DFT results

orthorhombic IrLa5Sn2 [Pbam, No. 55]; r2SCAN; electrons per atom (filled shells, Sn 5s) 1.4; band centre from the Fermi level (filled shells, Sn 5s) -6.96 eV; electrons per atom (filled shells, Sn 5p) 3.0; band centre from the Fermi level (filled shells, Sn 5p) -1.57 eV
orthorhombic CuHoS2 [Pnma, No. 62]; r2SCAN; hole mass (along b) 0.69 m_e; hole mass (along c) 1.4 m_e; hole mass (along a) 2.1 m_e
tetragonal Li2Sr3 [P42/mnm, No. 136]; r2SCAN; plasma frequency 2.39 eV; rms Fermi velocity 3.57 ×10⁵ m/s; resistivity times mean free path 33.6 ×10⁻¹⁶ Ω m²; lowest plasma frequency 2.36 eV; highest plasma frequency 2.45 eV; resistivity times mean free path along best axis 31.3 ×10⁻¹⁶ Ω m²
rhombohedral Ag3IrY4 [R-3m, No. 166]; r2SCAN; interband ε2 (3 eV) 8.4; interband ε2 (5 eV) 7.7
LaMg2Cu [Cmcm]; r2SCAN; volume 23 Å³/atom
hexagonal B2Co3Hf [P6/mmm, No. 191]; r2SCAN; mean Bader basin volume (Hf) 12.2 Å³; mean Bader basin volume (Co) 10.7 Å³; mean Bader basin volume (B) 7.9 Å³
monoclinic C6Ti5W [C2/m, No. 12]; r2SCAN; field gradient Vzz (W) 0.80 ×10²¹ V/m²; field gradient's asymmetry (W) 0.14
tetragonal Ga5HfIr [P4/mmm, No. 123]; r2SCAN; elastic constant (C11) 205 GPa; elastic constant (C12) 62.8 GPa; elastic constant (C13) 99.6 GPa; elastic constant (C33) 209 GPa; elastic constant (C44) 45.7 GPa; elastic constant (C66) 33.0 GPa